Q: What does PET-OMat-S (machine-learned potential) give for cobalt scandium nitride (CoSc₃N) [Pm3̄m, cubic]?
A: The incompressibility is 104 GPa.